First-principles data

Q: What does harmonic phonons in HSE06 (as a correction to r2SCAN's) give for orthorhombic perovskite lanthanum indate?
A: The ⟨ωph⟩ (HSE06) is 286 cm-1, the E_ZPE from HSE06 phonons is 53.1 meV/atom, the lowest phonon frequency at cell-doubling wavevectors (HSE06, negative if imaginary) is 57 cm-1, the highest phonon wavenumber from the HSE06 hybrid functional is 618 cm-1, the per-axis RMS thermal displacement of O atoms at 0 K from HSE06 is 0.0594 Å and the HSE06 mean force constant of O is 149 N/m.

Task: estimate the r2SCAN+U result for the (111) face of Y2NiMnO6 (YNMO) [P2_1/c, No. 14].
Answer: surface energy γ 1.55 J/m2

Q: What does r2SCAN meta-GGA give for ordered Hf0.75Zr0.25N [R-3m, No. 166]?
A: The magnetic moment per atom is 0.00 μB/atom.

Task: estimate the r2SCAN meta-GGA result for Cu5Si (pentacopper silicide) [P-62m, No. 189].
Answer: volume per atom 11.5 Å^3/atom

Task: estimate the DFT (PBEsol) result for La3MgN [Pm-3m, No. 221].
Answer: crystal density 5.69 g/cm^3, decomposition energy ΔEd (compound minus competing phases) -27 meV/atom and N(EF) 0.91 per eV per atom

Task: estimate the r2SCAN meta-GGA result for Fe10Al6B [P-31m, No. 162].
Answer: magnetic moment per atom 1.37 μB/atom

Task: estimate the r2SCAN meta-GGA result for Ge3Te4 [Fd-3m, No. 227].
Answer: ΔEf 0.06 eV per atom

Task: estimate the r2SCAN+rVV10 result for V3SCl7 [P3m1].
Answer: maximum local moment m_max 1.68 μB, net magnetization 0.00 T and energy by which FM order is favored over the best competing order -19 meV per magnetic atom